First-principles data

PBE predicts that EuRh2Si2 (No. 139) has a formation energy of -1.01 eV per atom.
r²SCAN+rVV10 gives Ba4HgCdP4 (No. 8) a formation energy of -1.05 eV per atom.
r2SCAN gives Gd6C2O5 (No. 166) a formation energy of -2.52 eV per atom.
r²SCAN+D4 predicts that HfMoO4(TeO3) (No. 2) has a formation energy of -2.31 eV per atom.
r²SCAN+rVV10 gives Rb3OBr (No. 221) a formation energy of -1.46 eV per atom.
r²SCAN+U+rVV10 predicts that Sr2CoO3F (Fmm2) has a formation energy of -2.69 eV per atom.
PBE gives LaRu2As2 (No. 139) a formation energy of -0.76 eV per atom.
r2SCAN gives Zr2Ti6Ta (No. 191) a formation energy of 0.07 eV per atom.
r2SCAN gives BaBeSi (No. 194) a formation energy of -0.23 eV per atom.
r2SCAN gives MnBeSi (No. 44) (no spin) a formation energy of -0.05 eV per atom.
r2SCAN gives Cs3AuSn2 (No. 121) a formation energy of -0.34 eV per atom.
r2SCAN gives RhTaO4 (No. 109) a formation energy of -2.18 eV per atom.
r²SCAN+rVV10 gives BaAg4TeSe2 (No. 63) a formation energy of -0.66 eV per atom.
r2SCAN gives NbVMn (No. 74) a formation energy of -0.10 eV per atom.
PBE predicts that NdMo2SiN (No. 63) has a formation energy of -0.71 eV per atom.
r2SCAN predicts that LiAlH4 (Cc) has a formation energy of -0.18 eV per atom. As measured, LiAlH4 (P21/c) has a formation enthalpy of -116.3 kJ/mol (298.15 K).
r²SCAN+rVV10 predicts that Ca2BiVO6 (No. 36) has a formation energy of -2.75 eV per atom.
r²SCAN+U+rVV10 gives CrCl2 (No. 71) a formation energy of -1.26 eV per atom. Measurements on CrCl2 (orthorhombic, Pnnm) find a formation enthalpy of -395.4 kJ/mol (298 K).
r2SCAN predicts that CeNi5Sb3 (No. 63) has a formation energy of -0.39 eV per atom.
r2SCAN predicts that TlMnSe2 (No. 119) has a formation energy of -0.57 eV per atom.
HSE06 gives LiLaAg2P2 (No. 164) a formation energy of -0.82 eV per atom.
r2SCAN predicts that Na2C3O7 (No. 4) has a formation energy of -1.59 eV per atom.
r2SCAN predicts that Na2Fe(SO4)2 (No. 5) has a formation energy of -1.70 eV per atom.
r2SCAN gives MgAu2Sn3Bi3 (No. 160) a formation energy of -0.11 eV per atom.
r2SCAN gives Li5Sr2Ga12 (No. 166) a formation energy of -0.34 eV per atom.
r²SCAN+rVV10 gives CsGaSnTe4 (No. 125) a formation energy of -0.58 eV per atom.
r2SCAN predicts that Y2MgNi2 (P4/mbm) has a formation energy of -0.32 eV per atom.
PBE gives YAl3Si (No. 156) a formation energy of -0.21 eV per atom.
PBE gives KMnAlH7 (Cmme) a formation energy of -0.08 eV per atom.
r2SCAN gives Ba2(O2)F2 (No. 139) a formation energy of -2.93 eV per atom.
r²SCAN+rVV10 predicts that AlPS4 (No. 16) has a formation energy of -0.67 eV per atom.
r²SCAN+rVV10 gives CsBiTe2 (R-3m) a formation energy of -0.74 eV per atom.